DFT results

## I in place of one Rh atom 4.3 Å below the Rh(111) surface
rev-vdW-DF2 results
remark: this method missed its lab check on pure metals
substitution energy (I taken from gaseous HI minus ½ H2, Rh returned to solid Rh): 2.24 eV

## Ge in place of one Si atom in the top plane of the Si-terminated IrSi(011) surface, axes b < a < c
r2SCAN+rVV10 on rescaled rev-vdW-DF2 geometries results
remark: the same calculation in rev-vdW-DF2 missed its lab check on pure metals
substitution energy (Ge taken from solid Ge, Si returned to solid Si): 0.34 eV
segregation energy (from the like site 4.5 Å deep, negative if this site is favored): -0.51 eV